- rock-salt cadmium monoxide, -1.5% equibiaxial strain in (111): SevenNet-0 (machine-learned potential) E$_{strain}$ 3.717 meV/atom, average of the two in-plane principal stresses (tension taken as positive) -2.925 GPa
- carborundum (SiC) (P3m1), +0.75% equibiaxial strain in (0001): r2SCAN+D4 E$_{strain}$ 2.008 meV/atom, average of the two in-plane principal stresses (tension taken as positive) 4.288 GPa
- aluminium nitride (AlN), -1% equibiaxial strain in (0001): PET-OMAD-S (machine-learned potential) E$_{strain}$ 3.033 meV/atom, average of the two in-plane principal stresses (tension taken as positive) -4.721 GPa
- wurtzite ZnO (P63mc), -1% uniaxial strain along [0001]: PET-OMAD-S+D3(BJ) (machine-learned potential) E$_{strain}$ 0.540 meV/atom, uniaxial normal stress (compression negative) -1.450 GPa